A (11-20)-oriented surface of Cu-Al compound Cu3Al4 [#166] (7.0 Å thick) was studied in EAM (force field), where its surface formation energy equals 1.3 J/m².